{"formula": "D023 Al3Ti", "xc": "PET-MAD-S 1.6 (machine-learned potential)", "mean atomic volume [Å^3/atom]": 15.6}